Computed values

Task: estimate the ωB97M-V//ωB97X-D3(BJ) result for anion dissociation (RhBr3⁻ → RhBr2⁻ + Br, gas phase) (remark: not checked against measurements; a ground state's spin is unsure).
Answer: energy change on dissociation at 0 K 2.22 eV

Q: What does r2SCAN give for N(O) in quartz (SiO2) (P3_221, no. 154) (charge +1, C1 symmetry, atom: the defect's N, with 2 Si as neighbours)?
A: The Si–N–Si valence angle is 154 °.